Calculated properties

formula, case, theory, remark, "segregation energy at the most stable site, relative to a substitutional site in bulk RhAl (negative = favorable segregation) [eV]"
Cu substituting for Rh at the Σ3 (112)[1-10] symmetric tilt grain boundary in CsCl-type RhAl, one solute atom per 0.87 nm², PBEsol, not checked against measurements, -0.71